strontium calcium telluride Sr₅CaTe₆ (C2/m, #12), p-type carriers | HSE06+SOC | Seebeck coefficient at 300 K and a carrier concentration of 1e+18 cm⁻³: 454 uV/K | Seebeck coefficient at 300 K and a carrier concentration of 1e+19 cm⁻³: 261 uV/K | Seebeck coefficient at 300 K and a carrier concentration of 1e+20 cm⁻³: 102 uV/K | Seebeck coefficient at 300 K and a carrier concentration of 1e+21 cm⁻³: 26 uV/K
CoSbP (P2₁/c, #14), electrons as charge carriers | HSE06+SOC | Seebeck coefficient at 300 K and a carrier concentration of 1e+18 cm⁻³: -475 uV/K | Seebeck coefficient at 300 K and a carrier concentration of 1e+19 cm⁻³: -299 uV/K | Seebeck coefficient at 300 K and a carrier concentration of 1e+20 cm⁻³: -126 uV/K | Seebeck coefficient at 300 K and a carrier concentration of 1e+21 cm⁻³: -81 uV/K
alpha-PbO2-type germania (Pbcn, #60), electrons as charge carriers | HSE06+SOC | Seebeck coefficient at 300 K and a carrier concentration of 1e+18 cm⁻³: -318 uV/K | Seebeck coefficient at 300 K and a carrier concentration of 1e+19 cm⁻³: -139 uV/K | Seebeck coefficient at 300 K and a carrier concentration of 1e+20 cm⁻³: -37 uV/K
2H-MoS2 (P63/mmc), electrons | r2SCAN+SOC (remark: The undoped crystal's own electrons and holes change the coefficient by 10 μV/K or more up to 10¹⁸ per cm³ at 900 K, and the second set's often at heavier doping and lower temperature too. Those values hang on the gap, and on giving electrons and holes the same relaxation time. r2SCAN usually makes a gap too narrow. HSE06 gives these bands a gap of 1.42 eV) | Seebeck coefficient at 300 K and a carrier concentration of 1e+18 cm⁻³: -633 uV/K | Seebeck coefficient at 300 K and a carrier concentration of 1e+19 cm⁻³: -435 uV/K | Seebeck coefficient at 300 K and a carrier concentration of 1e+20 cm⁻³: -242 uV/K | Seebeck coefficient at 300 K and a carrier concentration of 1e+21 cm⁻³: -87 uV/K
ytterbium cadmium antimonide Yb₂CdSb₂ (Cmc2₁, #36), p-type carriers | r2SCAN+SOC (remark: The undoped crystal's own electrons and holes change the coefficient by 10 μV/K or more up to 10²¹ per cm³ at 300 K, up to 10²¹ at 600 K and up to 10²¹ at 900 K, and the second set's often at heavier doping and lower temperature too. Those values, of which some even have their sign reversed, hang on the overlap, and on giving electrons and holes the same relaxation time. r2SCAN can close a real gap. HSE06 gives these bands no gap; The holes are so heavy that they may hop rather than move in bands, which the calculation assumes) | Seebeck coefficient at 300 K and a carrier concentration of 1e+18 cm⁻³: -66 uV/K | Seebeck coefficient at 300 K and a carrier concentration of 1e+19 cm⁻³: -66 uV/K | Seebeck coefficient at 300 K and a carrier concentration of 1e+20 cm⁻³: -67 uV/K | Seebeck coefficient at 300 K and a carrier concentration of 1e+21 cm⁻³: -73 uV/K
hafnium cobalt arsenide HfCoAs (Pnma, #62), electrons as charge carriers | HSE06+SOC | Seebeck coefficient at 300 K and a carrier concentration of 1e+18 cm⁻³: -39 uV/K | Seebeck coefficient at 300 K and a carrier concentration of 1e+19 cm⁻³: -41 uV/K | Seebeck coefficient at 300 K and a carrier concentration of 1e+20 cm⁻³: -52 uV/K | Seebeck coefficient at 300 K and a carrier concentration of 1e+21 cm⁻³: -23 uV/K
C₁₆H₁₆N₂O₁₀Zn (P1, #1), electrons as charge carriers | r2SCAN+SOC | Seebeck coefficient at 300 K and a carrier concentration of 1e+18 cm⁻³: -618 uV/K | Seebeck coefficient at 300 K and a carrier concentration of 1e+19 cm⁻³: -420 uV/K | Seebeck coefficient at 300 K and a carrier concentration of 1e+20 cm⁻³: -228 uV/K | Seebeck coefficient at 300 K and a carrier concentration of 1e+21 cm⁻³: -65 uV/K
ordered CuAlTe₁.₅S₀.₅ (C2, #5), electrons as charge carriers | HSE06+SOC | Seebeck coefficient at 300 K and a carrier concentration of 1e+18 cm⁻³: -316 uV/K | Seebeck coefficient at 300 K and a carrier concentration of 1e+19 cm⁻³: -139 uV/K | Seebeck coefficient at 300 K and a carrier concentration of 1e+20 cm⁻³: -55 uV/K
SrYAgTe2Se (Cmcm), holes | r2SCAN+SOC (remark: The undoped crystal's own electrons and holes change the coefficient by 10 μV/K or more up to 10¹⁸ per cm³ at 900 K, and the second set's often at heavier doping and lower temperature too. Those values hang on the gap, and on giving electrons and holes the same relaxation time. r2SCAN usually makes a gap too narrow. HSE06 gives these bands a gap of 1.37 eV) | Seebeck coefficient at 300 K and a carrier concentration of 1e+18 cm⁻³: 413 uV/K | Seebeck coefficient at 300 K and a carrier concentration of 1e+19 cm⁻³: 230 uV/K | Seebeck coefficient at 300 K and a carrier concentration of 1e+20 cm⁻³: 104 uV/K | Seebeck coefficient at 300 K and a carrier concentration of 1e+21 cm⁻³: 26 uV/K
ZnGeF₆ (zinc hexafluorogermanate) (R3̄, #148), electrons as charge carriers | HSE06+SOC | Seebeck coefficient at 300 K and a carrier concentration of 1e+18 cm⁻³: -412 uV/K | Seebeck coefficient at 300 K and a carrier concentration of 1e+19 cm⁻³: -220 uV/K | Seebeck coefficient at 300 K and a carrier concentration of 1e+20 cm⁻³: -72 uV/K
MgNb₂O₆ (magnesium niobate) (Pbcn, #60), p-type carriers | HSE06+SOC | Seebeck coefficient at 300 K and a carrier concentration of 1e+18 cm⁻³: 734 uV/K | Seebeck coefficient at 300 K and a carrier concentration of 1e+19 cm⁻³: 536 uV/K | Seebeck coefficient at 300 K and a carrier concentration of 1e+20 cm⁻³: 342 uV/K | Seebeck coefficient at 300 K and a carrier concentration of 1e+21 cm⁻³: 168 uV/K
ordered Mg₀.₂Cd₀.₈O (I4/m, #87), p-type carriers | r2SCAN+SOC (remark: The undoped crystal's own electrons and holes change the coefficient by 10 μV/K or more up to 10¹⁹ per cm³ at 600 K and up to 10²⁰ at 900 K, and the second set's often at heavier doping and lower temperature too. Those values, of which some even have their sign reversed, hang on the gap, and on giving electrons and holes the same relaxation time. r2SCAN usually makes a gap too narrow. HSE06 gives these bands a gap of 1.33 eV) | Seebeck coefficient at 300 K and a carrier concentration of 1e+18 cm⁻³: 737 uV/K | Seebeck coefficient at 300 K and a carrier concentration of 1e+19 cm⁻³: 539 uV/K | Seebeck coefficient at 300 K and a carrier concentration of 1e+20 cm⁻³: 343 uV/K | Seebeck coefficient at 300 K and a carrier concentration of 1e+21 cm⁻³: 160 uV/K
RbSn2(PO4)3 (R-3), holes | HSE06+SOC (remark: The holes are so heavy that they may hop rather than move in bands, which the calculation assumes) | Seebeck coefficient at 300 K and a carrier concentration of 1e+18 cm⁻³: 788 uV/K | Seebeck coefficient at 300 K and a carrier concentration of 1e+19 cm⁻³: 589 uV/K | Seebeck coefficient at 300 K and a carrier concentration of 1e+20 cm⁻³: 390 uV/K | Seebeck coefficient at 300 K and a carrier concentration of 1e+21 cm⁻³: 188 uV/K
ordered Mg₀.₅Hg₀.₅SiP₂ (I4̄, #82), p-type carriers | r2SCAN+SOC | Seebeck coefficient at 300 K and a carrier concentration of 1e+18 cm⁻³: 642 uV/K | Seebeck coefficient at 300 K and a carrier concentration of 1e+19 cm⁻³: 446 uV/K | Seebeck coefficient at 300 K and a carrier concentration of 1e+20 cm⁻³: 267 uV/K | Seebeck coefficient at 300 K and a carrier concentration of 1e+21 cm⁻³: 122 uV/K
Zn2GeF6 (P-31m), holes | HSE06+SOC | Seebeck coefficient at 300 K and a carrier concentration of 1e+18 cm⁻³: 565 uV/K | Seebeck coefficient at 300 K and a carrier concentration of 1e+19 cm⁻³: 368 uV/K | Seebeck coefficient at 300 K and a carrier concentration of 1e+20 cm⁻³: 182 uV/K | Seebeck coefficient at 300 K and a carrier concentration of 1e+21 cm⁻³: 58 uV/K
GeIr₂Se₅ (P2/m, #10), p-type carriers | r2SCAN+SOC (remark: The undoped crystal's own electrons and holes change the coefficient by 10 μV/K or more up to 10¹⁸ per cm³ at 600 K and up to 10¹⁹ at 900 K, and the second set's often at heavier doping and lower temperature too. Those values, of which some even have their sign reversed, hang on the gap, and on giving electrons and holes the same relaxation time. r2SCAN usually makes a gap too narrow. HSE06 gives these bands a gap of 1.30 eV) | Seebeck coefficient at 300 K and a carrier concentration of 1e+18 cm⁻³: 684 uV/K | Seebeck coefficient at 300 K and a carrier concentration of 1e+19 cm⁻³: 486 uV/K | Seebeck coefficient at 300 K and a carrier concentration of 1e+20 cm⁻³: 289 uV/K | Seebeck coefficient at 300 K and a carrier concentration of 1e+21 cm⁻³: 101 uV/K